DFT results

According to PBE, Bi substituting for Ta (3-fold site) in Ta2NbN3 (space group P-6) (8.33% Bi) has a DOS within ~0.4 eV of E_F of 0.148 states/eV per atom.

At the PW91 level, tetragonal Pt₂CuAl (space group P4/mmm) shows a DOS within ~0.4 eV of E_F of 0.217 states/eV per atom.